Computed values

formula  space group  functional  remark  heat of formation [eV/atom]
CaCu4P2  R-3m  optB88-vdW  -  -0.43
YIrP2  I-4m2  PBEsol  -  -1.06
Au2HgGeS2Te2  C2  HSE06  -  -0.17
Hf2CO  I4_1/amd  WC  -  -1.89
Cs2ScGaTe4  C2  PBEsol  -  -0.94
Sc2CuSn  F-43m  LDA  doubtful: it includes the strain energy of another functional's geometry  -0.06
HgZnSn2Bi4  I-4  r2SCAN  -  0.09
GaAlAs2  Pmn2_1  r2SCAN  -  -0.53
LaIrC2  Cmcm  optB88-vdW  doubtful: it includes the strain energy of another functional's geometry  -0.35
Au4CuSn3  Pmm2  PET-MAD-S 1.6 (machine-learned potential)  -  -0.01
WTiRu6  P-6m2  HSE06  -  -0.16
LaZnAl3  I-4m2  BEEF-vdW  -  -0.39
ZrSn3S3Se5  P3m1  rVV10  -  -0.64
Y2ScIn3Se6  C2/m  MACE-MPA-0 (machine-learned potential)  -  -1.28
CaPdAl6  P4/mmm  HSE06  -  -0.44
Nb2Tl  I4/mmm  rSCAN  -  0.18